DFT results

Compound	Symmetry	System	observed	Method	Result
orthorhombic perovskite yttrium orthoscandate	-	-	YScO3 (phase not stated): band gap = 5.8 eV (film, co-sputtered on Ge)	hybrid DFT (HSE06)	calculated band gap E_g 6.33 eV
Cu3VO5	P2/c	-	-	r²SCAN+U	enthalpy of formation -1.34 eV/atom
Ba3(BO3)Br3	P-1	-	-	r²SCAN+rVV10	magnetic moment 0.00 μB per atom
Sb2Po	P-3m1	-	-	r²SCAN+rVV10	atomic volume 33.0 Å^3/atom
Hf7Fe6Ge6H8	I4/mmm	-	-	DFT (r2SCAN)	ρ 10.42 g/cm3; formation energy ΔE_cp relative to the most competing phases 38 meV per atom; atomization energy per atom 4.66 eV/atom; Fermi-level density of states 0.26 per eV per atom
V2CuSn	P-1	-	-	DFT (r2SCAN)	magnetic moment 0.00 μB per atom
NaNiMoO5F	P-1	no spin	-	r²SCAN+U	enthalpy of formation -1.52 eV/atom
NaLiRuNbO6	Pc	-	-	hybrid DFT (HSE06)	calculated band gap E_g 1.64 eV